orthorhombic InS (indium monosulfide) in Pnnm, +4.5% shear, axes [010] and [001]
functional: BLYP
hole mass (harmonic mean over directions): 0.561 m_e

rhombohedral SrZnO2 (strontium zinc oxide) in R-3m, ε_biax = -2% in the (10-10) plane
functional: DFT (PBEsol)
hole mass (harmonic mean over directions): 1.307 m_e
energy relative to the unstrained cell: 6.839 meV/atom
mean in-plane stress, positive in tension: -2.862 GPa